* Cu2CoSeO6 in P-1: hybrid DFT (HSE06) calculated smallest direct gap 2.05 eV
* ZrTb₂Na₂Se₆ in C2/m: hybrid DFT (HSE06) (remark: 4f levels left out) calculated smallest direct gap 2.55 eV
* WTbB₄ in Pbam: GW (G₀W₀@HSE06) (remark: 4f levels left out) calculated smallest direct gap 0.57 eV, spectral weight of the quasiparticle peak at the VBM 0.78, Z factor at the conduction band edge 0.79
* BiCe₂Rb₃Te₆ in C2/m: hybrid DFT (HSE06) calculated smallest direct gap 2.94 eV